DFT results

1. CsBr2 (space group I4/mmm, tetragonal): G0W0@r2SCAN theoretical direct–fundamental quasiparticle gap difference (G₀W₀, electron–hole interaction neglected) 0.05 eV
2. MgMoO4 (space group P3121): G0W0@r2SCAN theoretical direct–fundamental quasiparticle gap difference (G₀W₀, electron–hole interaction neglected) 0.01 eV
3. Na2O2 (disodium peroxide) (space group Immm, orthorhombic): G0W0@r2SCAN theoretical direct–fundamental quasiparticle gap difference (G₀W₀, electron–hole interaction neglected) 0.29 eV
4. BeSiO3 (space group Cmce): G0W0@r2SCAN theoretical direct–fundamental quasiparticle gap difference (G₀W₀, electron–hole interaction neglected) 0.00 eV